Computed values

Ti9Mo6N14 (space group P63/mcm), (10-12) surface by DFT (r2SCAN) -> E_surf 2.18 J/m²
lutetium scandate (LuScO3) (space group P63cm) by r2SCAN0 -> calculated Eg 5.80 eV
ordered Cs1.5K0.5LiPO4 (space group P21/m) by DFT (r2SCAN) -> density 3.92 g/cc, energy above the convex hull of competing phases 5 meV per atom, atomization energy per atom 4.67 eV atom⁻¹
KPd2 (space group P63/mmc) by DFT (r2SCAN) -> elastic shear modulus 27 GPa, modulus of elasticity in tension 73 GPa
SnGeClF3 (space group P213) by hybrid DFT (HSE06) -> calculated Eg 4.79 eV
RhSc3S6 (space group F222) by r2SCAN+rVV10 -> ΔHf -1.76 eV atom⁻¹
Cr3Si5B (space group Cmcm) by DFT-PBEsol -> elastic shear modulus 176 GPa, modulus of elasticity in tension 417 GPa
manganese(II) fluoride (MnF2) (space group Pca21) by r2SCAN+U -> B0 97 GPa [expt.: MnF2 (rutile, P42/mnm): bulk modulus 88.8 GPa (300 K, adiabatic, Hill average of single-crystal constants, pulse ultrasonic)]